r2SCAN+rVV10 gives zinc blende GaN with Mg on 4.17% of the cation sites and Hf on 4.17% of the cation sites (stress-free, one quasi-random Ga44Mg2Hf2N48 cell) (remark: not checked against measurements) a cell parameter a of 4.516 Å.

PBEsol gives magnesium- and hafnium-codoped wurtzite AlN, with 16.7% and 16.7% of cation sites occupied, respectively ((0001) film, ε_xx = ε_yy = -3%, single SQS cell (Al32Mg8Hf8N48)) (remark: not checked against measurements) a cell parameter a of 3.146 Å and a cell length c of 5.184 Å.